First-principles data

formula; case; theory; remark; (+1/0) charge transition level above the a-La2O3 VBM [eV]; (0/-1) charge transition level above the a-La2O3 VBM [eV]
O-deficient site (V_O) with added S close to the a-La2O3/a-SiO2 interface; at a depth of 1.8 Å in amorphous La2O3 from interface 1; TASK; "one site in one model; a metastable level in HSE06; the glass itself may hold the carrier; the defect moves or rebonds away from this site; includes a wider rearrangement of the stack; its depth differs with its charge; the same calculation in HSE06 missed its lab check"; 0.85; 4.60